Simulation summary

HSE06 gives the (010) Sc2Sr2O5 surface (C2/m, no. 12) (4.1 Å thick film) an ionisation energy of 5.20 eV.